a-Al2O3 with a surface OH coverage of 7.2 per nm², reaction O-H* + WOCl4 → O-WOCl3* + HCl at a full inhibitor layer of (dimethylamino)trimethylsilane (bound by SiMe3(NMe2) + H* → SiC3H9* + C2H7N; 2.7 per nm²), less one molecule per cell,, 1.11 nm² supercell / r2SCAN+rVV10 (remark: one patch of a glass that a learned potential made; the slab has a lower form) / reacting H-Cl distance at the transition state 1.49 Å / reacting W-O distance at the transition state 1.90 Å / reacting O-H distance at the transition state 1.32 Å / reacting W-Cl distance at the transition state 2.72 Å
a-SiO2 with a surface OH coverage of 4.1 per nm², reaction O-H* + HfCl4 → O-HfCl3* + HCl at a full inhibitor layer of (dimethylamino)dimethyl(3,3,3-trifluoropropyl)silane (bound by SiMe2(C2H4CF3)(NMe2) + H* → SiC5H10F3* + C2H7N; 2.1 per nm²), less one molecule per cell,, 1.45 nm² supercell / r2SCAN+rVV10 (remark: one patch of a glass that a learned potential made; the slab has a lower form) / reacting H-Cl distance at the transition state 1.44 Å / reacting Hf-O distance at the transition state 2.04 Å / reacting O-H distance at the transition state 1.38 Å / reacting Hf-Cl distance at the transition state 2.74 Å
a-HfO2 with a surface OH coverage of 6.7 per nm², reaction O-H* + HfCl4 → O-HfCl3* + HCl at a full inhibitor layer of CF3C2H4SH (bound by CF3C2H4SH + OH* → C3H4SF3* + H2O; 3.3 per nm²), 1.19 nm² supercell / r2SCAN+rVV10 (remark: an unconfirmed saddle; one patch of a glass that a learned potential made) / reacting H-Cl distance at the transition state 1.38 Å / reacting Hf-O distance at the transition state 1.99 Å / reacting O-H distance at the transition state 1.55 Å / reacting Hf-Cl distance at the transition state 4.07 Å
hydroxylated m-ZrO2(-111) slab carrying 4.5 bridging OH per nm², reaction O-H* + HfCl4 → O-HfCl3* + HCl at a full inhibitor layer of acetic acid (bound by AcOH + OH* → C2H3O2* + H2O; 4.5 per nm²), less one molecule per cell,, 1.33 nm² supercell / r2SCAN+rVV10 / reacting H-Cl distance at the transition state 1.31 Å / reacting Hf-O distance at the transition state (shorter of two) 1.96 Å / reacting Hf-O distance at the transition state (longer of two) 2.11 Å / reacting O-H distance at the transition state 2.13 Å / reacting Hf-Cl distance at the transition state 4.22 Å